First-principles data

| Crystal | Case | Theory | Remark | Result |
|---|---|---|---|---|
| shorted FeCAP made of (001)-oriented Pca21 Hf0.5Zr0.5O2 and Mo(110) electrodes | abrupt-interface single-domain slab with 8 cation planes, ordered cation arrangement, film lattice imposed in plane on bcc Mo, zero of polarization at cubic fluorite, 1/2 H inserted at the top interface per topmost cation, P toward the top electrode | r2SCAN+rVV10 | not checked against measurements | out-of-plane internal field E_int in the film (positive if parallel to the polarization) 0.7 MV/cm |
| polar orthorhombic (Pca21) HfO2 with N on 3.12% of the anion sites and compensating vacancies on 1.56% of the O sites | stress-free, Hf32O61N2 cell, uniform polarization reversal with oxygen crossing the cation planes, through Pbcm | r2SCAN+rVV10 | not checked against measurements | barrier height for polarization switching 180.5 meV per formula unit; reaction energy of polarization switching, E_final − E_initial, without dopant rearrangement 22.0 meV per formula unit; c-axis spontaneous polarization, half the polarization change on switching 67.6 μC/cm² |
| AlH2I* → AlHI* + H* step on the Al-terminated γ-TiAl(110) slab | - | r2SCAN+rVV10//rev-vdW-DF2 | the same calculation in rev-vdW-DF2 missed its lab check; a bond is so stretched that an adsorbate may be little more than its pieces; the slab's lower magnetic state isn't used | barrier height from the adsorbed reactant to the transition state 0.14 eV |
| the aqueous cleavage of the Ga-O bond of Ga(OH)2(H2O)-OGa(OH)2(H2O) (a cluster model of Ga2O3) by H3PO4 | 3 further explicit waters, etchant at 1 mol/L, a path on which the metal first binds the new group | LC-ωPBE-D3(BJ)/SMD//B3LYP-D4 | this method missed its lab check; the change with temperature is unreliable; the metal has fewer neighbors than in many solids, so may react far more easily than its film; the metal may hold too few waters; ωB97M-V's barriers on metals are below measured ones; forms with a further bridge, which can be much lower, were left out | log10 of the Eyring rate constant per bond (s⁻¹) at 80 °C and 1 M etchant 8.4; log10 of the Eyring rate constant per bond (s⁻¹) at 160 °C and 1 M etchant 7.8 |